DFT results

Task: estimate the r2SCAN+D3(BJ)-ATM result for a neutral K_i center in monoclinic KLuO8W2 (24-atom cell, from the pure elements).
Answer: formation energy 2.3 eV

Task: estimate the vdW-DF3-opt1 result for a neutral V_Au center in monoclinic AuCZr2 in No. 11 (32-atom cell, from the pure elements) (remark: doubtful: it includes the strain energy of another functional's geometry).
Answer: formation energy 2.2 eV

Q: What does DFT-PBEsol give for a neutral O_i center in monoclinic Ge11Sn in No. 6 (24-atom cell, Sn-rich)?
A: The formation energy is -1.6 eV.

Task: estimate the r2SCAN+SOC result for a neutral Ca_Sr center in hexagonal CaIn2Pd4Sr in No. 187 (32-atom cell, from the pure elements) (remark: doubtful: it includes the strain energy of another functional's geometry).
Answer: formation energy 0.0 eV

Q: What does MS0 give for a neutral S-on-Ag antisite in BaLaAgS3 in P21/m (24-atom cell, from the pure elements) (remark: doubtful: it includes the strain energy of another functional's geometry)?
A: The formation energy is 1.1 eV.

Q: What does r2SCAN-L give for a neutral Al-on-Ta antisite in HfTaAl4 in F-43m (24-atom cell, from the pure elements)?
A: The formation energy is 1.5 eV.

Task: estimate the DFT-PBEsol result for a neutral V_P center (site 4 of 4) in triclinic Al7As4GaP4 in No. 1 (32-atom cell, from the pure elements).
Answer: formation energy 3.6 eV

Q: What does DFT-r2SCAN give for a neutral Cu vacancy in Zr3NbCu2 in P4/mmm (24-atom cell, from the pure elements)?
A: The formation energy is 1.3 eV.